Computed values

DFT-r2SCAN predicts that a Ga atom (bonded to 4 O at 1.82 to 1.88 Å) (the higher in coupling of 2 such) in low-density amorphous structure of InGaZnO4 at 4.75 grams per cubic centimetre (quenched, defect-free, sample ID 4) (remark: such values missed their lab check; a learned potential made the glass; the sign means little, as η is near 1) has a C_Q(⁷¹Ga) of 16.1 MHz and a η_Q of 0.94.
optB88-vdW//rev-vdW-DF2 gives hexagonal Al3Hf5 (P6_3/mcm, no. 193) (remark: not checked against measurements; has imaginary modes) a Gibbs energy of formation, harmonic approximation, 200 °C of -0.280 eV atom⁻¹, a Gibbs energy of formation, harmonic approximation, 300 °C of -0.279 eV atom⁻¹ and a Gibbs energy of formation, harmonic approximation, 400 °C of -0.278 eV atom⁻¹.